{"compound": "Cl/Si(100)-(2×1) (1 ML, one Cl per dimer atom)", "system": "surface Si atom (bonded to 3 Si, and to C of the adsorbate; 1.8 Å below the adsorbate-free surface's top heavy atom) beside intact adsorbed 1,3-dimethylimidazol-2-ylidene, adsorption density 0.85 nm⁻²", "method": "HSE06 ΔSCF on r2SCAN+rVV10 geometries", "remark": "a bond of the surface opens", "binding energy Eb of the silicon 2p3/2 level with respect to the vacuum level of the surface without adsorbates (calibrated to one measured line) [eV]": 105.76, "Si 2p3/2 relative binding energy (substrate line set to zero) [eV]": 0.69}